DFT results

CuZr2As4 in P-4m2, No. 115 was studied in HSE06, where its density of states within about 0.2 eV of the Fermi level equals 0.163 states/eV per atom. Within HSEsol, ZnTa4GeC2 in P-6m2, No. 187 (keeping the V4ZnGeC2 lattice) is found to have a density of states within about 0.2 eV of the Fermi level of 0.360 states/eV per atom. Mo8W in I4/mmm, No. 139 (under biaxial strain of +3.6% in the (100) plane, other dimensions fixed) was studied in BEEF-vdW, where its density of states within about 0.2 eV of the Fermi level equals 0.655 states/eV per atom. NiCoLaAs2 in I-4m2, No. 119 ([001] axis strained uniaxially by -2%) was studied in rMS-RPBEl (remark: doubtful: it relaxed to a cell whose proportions differ from the given one's by over 8%), where its density of states within about 0.2 eV of the Fermi level equals 0.533 states/eV per atom, its spin polarisation near the Fermi level equals -16.26 %, its largest spin moment on one atom equals 1.294 μB, its energy relative to the unstrained cell equals 1.169 meV/atom and its uniaxial stress, positive in tension equals -0.933 GPa. Within GFN1-xTB (tight binding), MoTi2S5Se in P3m1, No. 156 (remark: doubtful: it relaxed to a cell whose proportions differ from the given one's by over 8%) is found to have a density of states within about 0.2 eV of the Fermi level of 0.986 states/eV per atom, a shear modulus (Hill average) of 16.56 GPa, a Young's modulus (Hill average) of 44.06 GPa, an elastic constant C11 of 98.01 GPa, an elastic constant C12 of 23.13 GPa and an elastic constant C13 of 20.36 GPa. Co2IrNb in P4/mmm, No. 123 was studied in N12, where its density of states within about 0.2 eV of the Fermi level equals 0.843 states/eV per atom, its mean Fermi velocity equals 3.132 10⁵ m/s, its shear modulus (Hill average) equals 143.4 GPa, its Young's modulus (Hill average) equals 366.6 GPa, its elastic constant C11 equals 425.9 GPa and its elastic constant C12 equals 231.8 GPa. SrLaGa2 in Amm2 was studied in HSE06, where its density of states within about 0.2 eV of the Fermi level equals 0.669 states/eV per atom and its mean Fermi velocity equals 2.834 10⁵ m/s. Within HISS, NbWC2 in Pmm2, No. 25 (keeping the WMoC2 lattice) is found to have a density of states within about 0.2 eV of the Fermi level of 0.447 states/eV per atom and a mean Fermi velocity of 4.727 10⁵ m/s. Y5Te in P4/mmm, No. 123 was studied in WC, where its density of states within about 0.2 eV of the Fermi level equals 1.484 states/eV per atom. Within PBEsol, AuPd4 in Immm, No. 71 is found to have a density of states within about 0.2 eV of the Fermi level of 1.818 states/eV per atom, a shear modulus (Hill average) of 47.92 GPa, a Young's modulus (Hill average) of 133.0 GPa, a Poisson's ratio (Hill average) of 0.388, a longitudinal speed of sound in a polycrystal of 4.365 km/s and a transverse speed of sound in a polycrystal of 1.866 km/s. CuYGe in P6_3mc, No. 186 (keeping the YAuGe lattice) was studied in PBEsol, where its density of states within about 0.2 eV of the Fermi level equals 0.168 states/eV per atom. Within PBEsol+D3(BJ), Cu2AgI4 in P-42m, No. 111 ((001) plane strained biaxially by -2.4%) (remark: doubtful: the average over energy may be far from the value at the Fermi level itself, and can even change the other way) is found to have a density of states within about 0.2 eV of the Fermi level of 0.789 states/eV per atom.